Simulation summary

| compound | symmetry | system | method | result | experiment |
|---|---|---|---|---|---|
| LiZnGaAs2 | I212121 | - | r²SCAN+rVV10 | volumetric mass density 5.05 g/cm^3; atomisation energy per atom 2.98 eV per atom | - |
| GaTeCl | Pnnm | - | r²SCAN | volumetric mass density 4.27 g/cm^3; formation energy with respect to competing phases -52 meV per atom; atomisation energy per atom 3.00 eV per atom | GaTeCl (phase not stated): density 4.17 g/cm³ |
| Al2La9SrN8 | P4mm | - | r²SCAN | volumetric mass density 6.10 g/cm^3; formation energy with respect to competing phases 34 meV per atom; atomisation energy per atom 5.41 eV per atom; N(EF) 0.22 per eV per atom | - |
| AlPd4HfMg4 | Cmmm | - | r²SCAN | volumetric mass density 7.15 g/cm^3; formation energy with respect to competing phases 32 meV per atom; atomisation energy per atom 3.98 eV per atom; N(EF) 0.39 per eV per atom | - |
| GaCuRb2F6 | Fm-3m | non-spin-polarized | r²SCAN+U | volumetric mass density 4.83 g/cm^3 | - |
| Mg7Be16N15 | C2/m | - | SCAN | volumetric mass density 3.04 g/cm^3 | - |
| KGa3F8 | P4/nmm | - | r²SCAN+rVV10 | volumetric mass density 4.07 g/cm^3; formation energy with respect to competing phases 54 meV per atom; atomisation energy per atom 4.21 eV per atom | - |
| CsCoGa4Sb2 | P4/mmm | - | r²SCAN | volumetric mass density 6.11 g/cm^3; formation energy with respect to competing phases 96 meV per atom; atomisation energy per atom 2.96 eV per atom; N(EF) 0.44 per eV per atom | - |
| WMgSrBaO6 | F-43m | - | r²SCAN | volumetric mass density 6.83 g/cm^3; formation energy with respect to competing phases 10 meV per atom; atomisation energy per atom 6.05 eV per atom | - |
| AlInS2 | I4/mcm | - | r²SCAN+rVV10 | volumetric mass density 3.76 g/cm^3; formation energy with respect to competing phases 80 meV per atom; atomisation energy per atom 4.07 eV per atom | - |
| Mo6IrY11Ba18O54 | P-1 | - | r²SCAN | volumetric mass density 6.18 g/cm^3; formation energy with respect to competing phases 10 meV per atom; atomisation energy per atom 6.18 eV per atom | - |
| SnTe3 | R-3m | - | r²SCAN | volumetric mass density 6.60 g/cm^3; formation energy with respect to competing phases 134 meV per atom; atomisation energy per atom 2.52 eV per atom; N(EF) 0.63 per eV per atom | - |
| Ti6Mg6BaLi2O20 | R-3 | - | r²SCAN+U | volumetric mass density 3.96 g/cm^3; formation energy with respect to competing phases 64 meV per atom | - |
| LiGeB6 | Cmce | - | r²SCAN+rVV10 | volumetric mass density 3.33 g/cm^3; formation energy with respect to competing phases -31 meV per atom; atomisation energy per atom 5.61 eV per atom | - |
| Pb2CaO3 | Pnma | - | r²SCAN+rVV10 | volumetric mass density 7.39 g/cm^3; formation energy with respect to competing phases 56 meV per atom; atomisation energy per atom 4.71 eV per atom | - |
| Zr6Hf6Mg2CaLi18N24 | C2/m | - | r²SCAN | volumetric mass density 5.92 g/cm^3; formation energy with respect to competing phases 47 meV per atom; atomisation energy per atom 5.24 eV per atom | - |
| Ta2Ba4K3Cs3O12 | C2/m | - | r²SCAN+rVV10 | volumetric mass density 5.96 g/cm^3; formation energy with respect to competing phases 19 meV per atom; atomisation energy per atom 5.29 eV per atom | - |
| AlGaZnLi2S5 | P2_1 | - | r²SCAN+rVV10 | volumetric mass density 2.86 g/cm^3; formation energy with respect to competing phases 5 meV per atom; atomisation energy per atom 3.96 eV per atom | - |
| PbTaZr2LuC3 | R-3m | - | r²SCAN | volumetric mass density 10.46 g/cm^3; formation energy with respect to competing phases 20 meV per atom; atomisation energy per atom 6.98 eV per atom; N(EF) 0.36 per eV per atom | - |
| ZrYF7 | P2_1 | - | r²SCAN | volumetric mass density 3.73 g/cm^3; formation energy with respect to competing phases 19 meV per atom; atomisation energy per atom 6.00 eV per atom | - |
| Cu3RbS2 | P-3m1 | - | r²SCAN | volumetric mass density 3.77 g/cm^3; formation energy with respect to competing phases -25 meV per atom; atomisation energy per atom 3.66 eV per atom | - |
| SnZnS2Cl2 | P-3m1 | - | r²SCAN+rVV10 | volumetric mass density 3.97 g/cm^3; formation energy with respect to competing phases 15 meV per atom; atomisation energy per atom 3.28 eV per atom | - |
| Mo2Y5O12 | C2/m | - | r²SCAN | volumetric mass density 5.50 g/cm^3; formation energy with respect to competing phases -34 meV per atom; atomisation energy per atom 6.82 eV per atom | - |
| AlCoY | Imma | - | r²SCAN | volumetric mass density 5.48 g/cm^3; formation energy with respect to competing phases 55 meV per atom; atomisation energy per atom 4.48 eV per atom; N(EF) 0.60 per eV per atom | - |
| WO3 (tungsten(VI) oxide) | P2_13 | - | r²SCAN+U | volumetric mass density 5.67 g/cm^3; formation energy with respect to competing phases 30 meV per atom | WO3 (P21/c): density 7.16 g/cm³ (crystalline, approximate) |
| As2Te2Se | R-3m | - | r²SCAN+rVV10 | volumetric mass density 6.01 g/cm^3; formation energy with respect to competing phases -1 meV per atom; atomisation energy per atom 2.80 eV per atom | - |
| Cd8Ag7Cs2 | P-3 | - | r²SCAN+rVV10 | volumetric mass density 6.67 g/cm^3; atomisation energy per atom 2.06 eV per atom; N(EF) 0.362 per eV per atom | - |
| TiZrGe2 | Pmn2_1 | - | r²SCAN+rVV10 | volumetric mass density 6.85 g/cm^3; formation energy with respect to competing phases 91 meV per atom; atomisation energy per atom 5.52 eV per atom; N(EF) 0.20 per eV per atom | - |
| Ba2RuSn3 | P-62m | - | r²SCAN | volumetric mass density 6.34 g/cm^3; formation energy with respect to competing phases 221 meV per atom; atomisation energy per atom 3.74 eV per atom; N(EF) 0.58 per eV per atom | - |
| Al4WSi2 | Cmcm | - | GGA-PBEsol | volumetric mass density 5.17 g/cm^3; formation energy with respect to competing phases 193 meV per atom; N(EF) 0.33 per eV per atom | - |
| Hf2TiSnO8 | P2 | - | r²SCAN+rVV10 | volumetric mass density 7.84 g/cm^3; formation energy with respect to competing phases 39 meV per atom; atomisation energy per atom 6.94 eV per atom | - |
| BeHgTe2 | P-4m2 | - | r²SCAN | volumetric mass density 6.76 g/cm^3; formation energy with respect to competing phases 57 meV per atom; atomisation energy per atom 2.48 eV per atom | - |